Task: estimate the LAK on r2SCAN geometries result for an H atom (neighbours In at 1.84 Å (which has 5 O), In at 2.30 Å (5 O); nearest O at 2.63 and 2.67 Å) at interstitial H (charge -1; as H on metal; nearest metals In at 1.8 Å, In at 2.3 Å, Ga at 3.2 Å, Zn at 3.5 Å and Ga at 3.5 Å) in amorphous InGaZnO4 of low density (5.53 g/cm³) (remark: such values missed their lab check, which had only other elements; a learned potential made the glass; usually not the lowest form at this charge).
Answer: quadrupolar coupling C_Q(²H) 0.041 MHz and asymmetry parameter η of the electric field gradient tensor 0.38